sodium calcium antimonide NaCaSb (No. 129) | r2SCAN+rVV10 | density 3.54 g/cm^3 | cohesive energy E<sub>c</sub> 2.99 eV per atom
TlPb2Ta3O10 (P4/mmm) | r²SCAN | density 9.27 g/cm^3 | energy relative to competing phases 51 meV per atom | cohesive energy E<sub>c</sub> 6.21 eV per atom
RbAuTe (Pmma) | G0W0 from r2SCAN (with r2SCAN's spin-orbit coupling added) | calculated smallest direct gap from G0W0 with spin-orbit coupling 1.98 eV | calculated E<sub>g</sub>,dir − E<sub>g</sub> (G0W0+SOC) 0.15 eV
CsCl-type BeNi | GGA-PBEsol | lowest principal resistivity ρ<sub>min</sub> at room temperature (phonon scattering only) 6.54 μΩ·cm | ratio of the largest to the smallest principal resistivity 1.00 | Ziman resistivity ρ<sub>e</sub>-ph at T = 77 K 0.53 μΩ·cm | phonon-limited TCR at room temperature 0.45 % per K | electron momentum relaxation time at room temperature (Drude model) 17.5 fs | Drude plasma frequency ω<sub>p</sub> from PBEsol 6.54 eV
strontium calcium indium nitride Sr<sub>2</sub>Ca<sub>4</sub>In<sub>3</sub>N<sub>3</sub> (No. 63) | r2SCAN+rVV10, from the optical spectrum | free-carrier plasma frequency ω<sub>p</sub> 2.55 eV
calcium lanthanum rhodium phosphide CaLaRh<sub>2</sub>P<sub>2</sub> (No. 44) | r²SCAN | volume per atom 19.9 Å^3/atom
calcium vanadium boride CaVB<sub>4</sub> (No. 191) | r²SCAN | ρ(300 K) 22.0 μΩ·cm
ZnThPN (No. 166) | GGA-PBEsol | volume per atom 17.7 Å^3/atom
sodium strontium antimonide NaSrSb (No. 189) | r²SCAN | formation energy -1.03 eV per atom
As2 K1 Zn2 (I4/mmm) | rev-vdW-DF2 | density 4.62 g/cm^3 | density of states at the Fermi level 0.34 per eV per atom
potassium calcium zinc selenide K<sub>4</sub>CaZnSe<sub>4</sub> (No. 23) | HSE | calculated electronic band gap 3.14 eV
SrCuTeF (P4/nmm) | r2SCAN+rVV10 with independent particles and HSE06's gap | ε<sub>∞</sub> (IPA) 6.09 | difference in optical absorption threshold between polarizations 0.64 eV | photovoltaic efficiency limit for an absorber thickness of 500 nm 5.2 % | abs. coeff. (589 nm) 0.00 per μm